{"formula": "Hf2MoRu", "sg": "P4/mmm", "xc": "r2SCAN", "mean Bader charge on hafnium atoms [e]": 1.29, "mean Bader charge on molybdenum atoms [e]": -0.94, "mean Bader charge on ruthenium atoms [e]": -1.65}
{"formula": "Rb3Ce2SnS6", "sg": "C2/m", "xc": "r2SCAN+rVV10", "mean Bader charge on rubidium atoms [e]": 0.80, "mean Bader charge on cerium atoms [e]": 1.95, "mean Bader charge on tin atoms [e]": 1.08, "mean Bader charge on sulfur atoms [e]": -1.23}